First-principles data

1. amorphous In-Zn oxide (In:Zn = 2:1), O atom (of a hydroxyl; neighbours Zn at 2.12 Å (which has 4 O), In at 2.13 Å (5 O), In at 2.25 Å (6 O); H at 1.023 Å; 1.02 Å from the defect) at interstitial H (charge +1; as a hydroxyl; nearest metals In at 2.6 Å, In at 2.7 Å, In at 2.7 Å, Zn at 2.8 Å and In at 2.9 Å): LAK ΔSCF on r2SCAN geometries (remark: a learned potential made the glass; includes a lasting rearrangement of the glass; without the cell's charged background, about 0.2 eV higher per unit of positive charge) E_B(O 1s) − ⟨E_B(O 1s, defect-free film)⟩ 1.50 eV